DFT results

Calculations on Zn₃SiS₂F₆ (P3̄m1) with MS0 yield an average electron effective mass of 0.48 m_e.
With r2SCAN+D3(BJ), we obtain for GeP₂O₆F₂ (P3̄) (constrained to the TiP₂O₆F₂ lattice) an average electron effective mass of 0.81 m_e.
With rev-vdW-DF2, we obtain for PS2 (C2/m) (on the lattice of AsS2) an average electron effective mass of 0.51 m_e.
With DFT (LDA), we obtain for IBr₃ (P1̄) (at 2 GPa) (remark: doubtful) an average electron effective mass of 0.29 m_e.